DFT results

Compound, Symmetry, Case, Theory, Remark, Result
BaPt3Ga4, P4/mmm, -, LDA, -, volume 19.0 Å³ per atom
CdGaAlSeS2Te, P1, -, vdW-DF3-opt2, -, mean electron effective mass 0.18 electron masses
KLuTe2, R-3m, -, r²SCAN, -, volume 34.4 Å³ per atom
TaPtSe3Te, Cm, -, LDA, doubtful: it includes the strain energy of another functional's geometry, formation energy -0.46 eV per atom
ordered Mg0.5Zn0.5O, Pmmn, +3% biaxial strain in the (100) plane, PBEsol, -, "energy relative to the unstrained cell 17.15 meV/atom; mean in-plane stress, positive in tension 9.590 GPa"
CaAl2TiO6, R-3, -, r²SCAN, -, mean electron effective mass 2.64 electron masses
C15 ZrCr2, Fd-3m, -, HSE06, -, density of states within about 0.2 eV of the Fermi level 0.450 states/eV per atom
WMo2, P-1, +1.5% biaxial strain in the (010) plane, EAM (force field), -, lowest optical phonon at the zone centre (negative if imaginary) 114.4 cm⁻¹